First-principles data

* TaNbN [P3m1]: SevenNet-0 (machine-learned potential) bulk modulus K 257 GPa
* Ge-I: PET-MAD-S 1.6 (machine-learned potential) bulk modulus K 60 GPa; vs experiment: bulk modulus 75 GPa (4-coordinated)
* rock-salt NbC [Fm-3m]: DFT-PBE bulk modulus K 302 GPa; vs experiment: bulk modulus 311 GPa (NaCl type)
* Si5Ge3Sn2 [R3m]: PET-OMAD-S (machine-learned potential) bulk modulus K 67 GPa
* CaHfIrZn [F-43m]: PET-MAD-S 1.6 (machine-learned potential) bulk modulus K 105 GPa
* Hf2Zr6C3N5 [C2]: PET-MAD-S 1.6 (machine-learned potential) bulk modulus K 209 GPa
* Cd4Hg2S3Se3 [P3m1]: DFT-PBE bulk modulus K 48 GPa
* MnSnSbAsO8 [Cm]: PET-OMat-S (machine-learned potential) bulk modulus K 60 GPa
* zinc-blende GaP: PBE+D4 bulk modulus K 86 GPa; vs experiment: bulk modulus 88.7 GPa (zincblende)
* TiTa3NbC5 [Imm2]: PET-OMat-S (machine-learned potential) bulk modulus K 299 GPa
* YScTa2O8 [P2]: SevenNet-l3i5 (machine-learned potential) bulk modulus K 144 GPa
* Fe2Ni3 [C2/m]: MACE-MPA-0 (machine-learned potential) bulk modulus K 183 GPa
* Sb2STe2 [R3m]: SevenNet-l3i5+D3(BJ) (machine-learned potential) bulk modulus K 50 GPa
* InAl2PAs2 [Cm]: SevenNet-0+D3(BJ) (machine-learned potential) bulk modulus K 73 GPa
* HfSnSiGeO8 [I-4]: MACE-MPA-0 (machine-learned potential) bulk modulus K 217 GPa
* CuInSSe [Cc]: MACE-MPA-0+D3(BJ) (machine-learned potential) bulk modulus K 66 GPa